With GFN1-xTB (tight binding), we obtain for Al4PAs2Sb (#115) a softest optical mode frequency at q = 0 (negative if unstable) of -38.09 cm-1.